| Compound | Space group | Method | Result |
|---|---|---|---|
| hexagonal Zn3ScP3 | P6_3/mmc, hexagonal | DFT-r2SCAN | electron eff. mass (ab plane) 0.52 m₀; electron effective mass along c 3.9 m₀ |
| rhombohedral InZnPd6Ba2 | R-3, rhombohedral | DFT-r2SCAN | mean Bader basin volume V_Bader of Ba 27.4 Å^3; mean Bader basin volume V_Bader of Pd 21.7 Å^3; mean Bader basin volume V_Bader of Zn 14.6 Å^3; mean Bader basin volume V_Bader of In 22.1 Å^3 |